r²SCAN+U predicts that CoCaF5 in C2/m, #12 has a main component V_zz of the EFG tensor at Ca of 3.99 ×10²¹ V/m², an EFG asymmetry parameter η at the Ca site of 0.06, a magnitude of C_Q(Ca) of 3.93 MHz, a highest pure quadrupole resonance frequency of calcium of 0.843 MHz, a main component V_zz of the EFG tensor at Co of 18.1 ×10²¹ V/m² and an EFG asymmetry parameter η at the Co site of 0.03.
r2SCAN meta-GGA predicts that VB in I41/amd has a main component V_zz of the EFG tensor at V of -1.00 ×10²¹ V/m², an EFG asymmetry parameter η at the V site of 0.74, a magnitude of C_Q(V) of 1.26 MHz, a highest pure quadrupole resonance frequency of vanadium of 0.253 MHz, a main component V_zz of the EFG tensor at B of 0.13 ×10²¹ V/m² and an EFG asymmetry parameter η at the B site of 0.22.
r²SCAN+rVV10 predicts that C20H16Br2Fe2 in P2_1/c, #14 has a main component V_zz of the EFG tensor at Fe of 11.8 ×10²¹ V/m², an EFG asymmetry parameter η at the Fe site of 0.02, a main component V_zz of the EFG tensor at Br of 75.2 ×10²¹ V/m², an EFG asymmetry parameter η at the Br site of 0.03, a magnitude of C_Q(Br) of 562 MHz and a highest pure quadrupole resonance frequency of bromine of 281 MHz.
r2SCAN meta-GGA gives Mo2ZnO7 in P2_1, #4 a main component V_zz of the EFG tensor at Zn of 3.84 ×10²¹ V/m², an EFG asymmetry parameter η at the Zn site of 0.40, a magnitude of C_Q(Zn) of 11.3 MHz and a highest pure quadrupole resonance frequency of zinc of 3.30 MHz.